Relaxed structures from a DFT study of these cases:
- H2 adsorbed on amorphous Si3N4 with 4.3 NH2 and 4.3 NH per nm², carrying the product of N-H* + Ru(EtCp)(NC4H4) → N-Ru(EtCp)* + pyrrole
- the reaction Ru(EtCp)* + H2 → RuH* + EtCpH on amorphous Si3N4 with 4.3 NH2 and 4.3 NH per nm², carrying the product of N-H* + Ru(EtCp)(NC4H4) → N-Ru(EtCp)* + pyrrole
- the reaction Ru(EtCp)* + H2 → RuH(EtCp)* + H* (with that H on an atom that held the fragment) on amorphous Si3N4 with 4.3 NH2 and 4.3 NH per nm², carrying the product of N-H* + Ru(EtCp)(NC4H4) → N-Ru(EtCp)* + pyrrole

They can include metastable forms and reference structures, such as a clean host or a free molecule. Learned potentials proposed many of the starting structures, and made any amorphous part.

A slab (H28N46RuSi31), relaxed in r2SCAN+rVV10 with the first 39 atoms held:
106
Lattice="10.7284 0 0 0.5929 10.8538 0 0 0 27.5" pbc="T T F"
H 2.188 4.547 6
H 5.754 2.33 6.18
H 10.494 4.26 6.169
H 3.997 7.335 6.398
H 6.981 8.052 6.418
H 3.483 2.948 6.589
H 6.258 10.457 6.727
H 5.228 4.858 6.786
Si 1.007 4.578 6.898
H 1.956 8.568 7.009
H 10.335 1.802 7.178
N 3.734 6.919 7.282
Si 5.192 1.868 7.478
N 3.711 2.662 7.536
N 8.811 6.255 7.483
H 2.967 10.382 7.474
N 5.474 0.144 7.553
H 8.732 0.884 7.606
H 11.187 8.916 7.608
N 0.959 6.191 7.706
Si 7.428 7.49 7.714
N 8.138 0.096 7.828
Si 4.791 5.75 7.882
Si 2.231 7.385 7.867
N 10.335 8.554 8.019
N 1.193 3.546 8.276
Si 10.277 6.88 8.401
N 3.258 10.443 8.433
Si 10.619 2.415 8.501
N 6.178 6.616 8.522
Si 6.696 0.455 8.708
N 6.376 2.136 8.84
Si 2.89 3.427 8.774
Si 9.291 9.658 8.783
Si 8.696 4.95 8.914
N 7.897 8.588 8.904
N 9.094 3.269 8.985
N 3.942 4.813 9.137
N 2.371 7.853 9.543
Si 2.274 0.797 9.619
N 0.558 1.146 9.566
Si 3.487 9.26 9.633
Si 7.496 3.028 9.839
N 9.797 5.965 9.783
N 7.271 4.739 9.885
N 3.087 2.262 10.001
N 4.98 8.63 10.019
Si 6.638 8.917 10.043
Si 6.419 6.194 10.223
N 7.095 10.539 10.322
N 9.659 10.589 10.278
Si 3.923 5.078 10.825
N 3.428 10.556 10.815
Si 10.537 0.284 10.901
Si 1.986 7.047 11.102
N 7 7.596 11.129
N 5.002 6.274 11.243
N 2.301 5.327 11.275
Si 10.024 5.725 11.437
N 7.79 2.453 11.461
Si 8.428 10.403 11.452
Si 3.656 2.442 11.631
N 4.647 3.778 11.598
Si 4.724 7.932 11.635
N 0.953 9.689 11.647
N 10.525 4.108 11.819
N 0.399 7.016 11.755
N 3.037 7.994 12.147
N 8.977 8.885 12.166
N 4.741 1.259 12.252
N 10.486 1.36 12.277
Si 9.434 2.776 12.284
Si 4.38 10.696 12.278
Si 1.457 4.256 12.407
Si 10.648 8.528 12.378
H 5.09 4.019 12.479
N 8.667 5.992 12.45
Si 7.958 7.537 12.538
Si 6.448 1.779 12.55
N 2.229 2.696 12.597
N 5.263 9.262 12.632
Si 2.149 9.365 12.844
N 7.382 0.383 12.886
Si 1.27 1.398 13.244
H 8.676 5.411 13.282
N 2.94 10.827 13.323
H 5.828 9.174 13.468
H 7.76 10.616 13.659
N 6.201 2.868 13.838
N 9.021 3.2 13.917
N 1.523 4.946 13.982
N 0.92 8.72 13.951
H 6.924 3.483 14.177
H 0.979 5.777 14.167
N 7.67 7.959 14.191
H 8.584 2.453 14.446
H 5.4 2.78 14.44
H 9.86 3.468 14.423
Ru 9.463 8.789 14.424
H 1.24 7.949 14.529
H 1.437 4.29 14.747
N 0.785 1.786 14.855
H 7.26 7.342 14.883
H 10.671 1.318 15.163
H 1.508 1.597 15.539
H 9.733 8.459 15.975

A slab (H28N46RuSi31, net moment 2 μB), relaxed in r2SCAN+rVV10 with the first 39 atoms held:
106
Lattice="10.7284 0 0 0.5929 10.8538 0 0 0 27.5" pbc="T T F"
H 2.188 4.547 6
H 5.754 2.33 6.18
H 10.494 4.26 6.169
H 3.997 7.335 6.398
H 6.981 8.052 6.418
H 3.483 2.948 6.589
H 6.258 10.457 6.727
H 5.228 4.858 6.786
Si 1.007 4.578 6.898
H 1.956 8.568 7.009
H 10.335 1.802 7.178
N 3.734 6.919 7.282
Si 5.192 1.868 7.478
N 3.711 2.662 7.536
N 8.811 6.255 7.483
H 2.967 10.382 7.474
N 5.474 0.144 7.553
H 8.732 0.884 7.606
H 11.187 8.916 7.608
N 0.959 6.191 7.706
Si 7.428 7.49 7.714
N 8.138 0.096 7.828
Si 4.791 5.75 7.882
Si 2.231 7.385 7.867
N 10.335 8.554 8.019
N 1.193 3.546 8.276
Si 10.277 6.88 8.401
N 3.258 10.443 8.433
Si 10.619 2.415 8.501
N 6.178 6.616 8.522
Si 6.696 0.455 8.708
N 6.376 2.136 8.84
Si 2.89 3.427 8.774
Si 9.291 9.658 8.783
Si 8.696 4.95 8.914
N 7.897 8.588 8.904
N 9.094 3.269 8.985
N 3.942 4.813 9.137
N 2.371 7.853 9.543
Si 2.276 0.797 9.619
N 0.559 1.149 9.563
Si 3.488 9.26 9.632
Si 7.496 3.026 9.842
N 9.793 5.968 9.788
N 7.273 4.738 9.892
N 3.089 2.263 10.001
N 4.978 8.626 10.01
Si 6.635 8.915 10.04
Si 6.419 6.196 10.224
N 7.093 10.537 10.323
N 9.655 10.593 10.279
Si 3.923 5.08 10.825
N 3.435 10.557 10.813
Si 10.537 0.29 10.894
Si 1.985 7.047 11.099
N 7.003 7.598 11.125
N 5.002 6.276 11.243
N 2.3 5.328 11.271
Si 10.015 5.734 11.446
N 7.792 2.443 11.465
Si 8.426 10.402 11.451
Si 3.657 2.444 11.631
N 4.647 3.78 11.599
Si 4.721 7.935 11.633
N 0.963 9.693 11.616
N 10.518 4.115 11.827
N 0.4 7.02 11.755
N 3.033 7.997 12.144
N 8.989 8.88 12.169
N 4.744 1.26 12.253
N 10.485 1.36 12.275
Si 9.435 2.776 12.288
Si 4.384 10.697 12.278
Si 1.457 4.26 12.404
Si 10.658 8.539 12.358
H 5.091 4.019 12.48
N 8.673 6.015 12.479
Si 6.449 1.775 12.555
N 2.226 2.699 12.591
Si 7.939 7.55 12.552
N 5.252 9.262 12.63
Si 2.151 9.378 12.828
N 7.373 0.366 12.899
Si 1.271 1.403 13.242
H 8.653 5.406 13.291
N 2.94 10.835 13.316
H 5.878 9.158 13.426
H 7.65 10.572 13.618
N 6.201 2.87 13.837
N 9.018 3.19 13.922
N 0.891 8.761 13.915
N 1.539 4.951 13.978
N 7.544 8.062 14.143
H 6.931 3.471 14.185
H 1.028 5.804 14.155
H 8.587 2.434 14.445
H 5.407 2.771 14.447
H 9.857 3.453 14.43
Ru 9.393 8.887 14.421
H 1.171 7.986 14.507
H 1.431 4.304 14.747
N 0.784 1.794 14.852
H 7.164 7.446 14.852
H 10.683 1.304 15.166
H 1.513 1.62 15.533
H 9.587 8.745 16.024
